DFT results

MnRuIrGe (F4̄3m, No. 216) by PBEsol => DOS within ~0.2 eV of EF 0.603 states/eV per atom, average band velocity magnitude at EF 2.696 10⁵ m/s, spin polarization around the Fermi energy 97.00 %, G_Hill 99.39 GPa, E_Hill 263.9 GPa, second-order elastic constant C11 351.8 GPa
ThRh₂B₂C(100) surface (I4/mmm, No. 139), 7.7 Å film by PBEsol => DOS within ~0.2 eV of EF 0.392 states/eV per atom
HfCrP, (001) surface slab, about 8 Å thick by r2SCAN (remark: doubtful) => DOS within ~0.2 eV of EF 0.611 states/eV per atom, spin polarization around the Fermi energy 42.42 %, largest local spin magnetic moment μ_spin 2.651 Bohr magnetons
Co₂Ni₈Zn(100) surface (C2/m, No. 12), 18.2 Å film by HSE06 (remark: doubtful: the run may have ended in a false, metastable or unconverged electronic or spin state) => DOS within ~0.2 eV of EF 0.209 states/eV per atom, spin polarization around the Fermi energy -3.27 %
Pt₂GaSi (P2₁/m, No. 11) by r2SCAN => DOS within ~0.2 eV of EF 0.216 states/eV per atom
PtNb₂Te₆ (C2/m, No. 12) by r2SCAN => DOS within ~0.2 eV of EF 0.253 states/eV per atom
gallium, (010) surface slab, about 12 Å thick by optPBE-vdW (remark: doubtful) => DOS within ~0.2 eV of EF 0.411 states/eV per atom
ZrTi₃C₂S₂(112̄0) surface (P3m1, No. 156), 6.5 Å film by LDA => DOS within ~0.2 eV of EF 0.583 states/eV per atom
Y₂CoZn (P4/mmm, No. 123) by HSE06 => DOS within ~0.2 eV of EF 0.430 states/eV per atom, spin polarization around the Fermi energy 15.68 %, largest local spin magnetic moment μ_spin 1.672 Bohr magnetons
FeSi, (110) film, about 14 Å thick, with Mn for the outermost Fe by rev-vdW-DF2 => DOS within ~0.2 eV of EF 0.479 states/eV per atom, spin polarization around the Fermi energy -39.93 %, largest local spin magnetic moment μ_spin 1.323 Bohr magnetons
SrZn2InGa (I4mm), (100) surface, 6.6 Å film by BEEF-vdW (remark: doubtful) => DOS within ~0.2 eV of EF 0.519 states/eV per atom
LaAu₂ZnGa₂(112̄0) surface (P3̄m1, No. 164), 8.8 Å film by HSE06 => DOS within ~0.2 eV of EF 0.509 states/eV per atom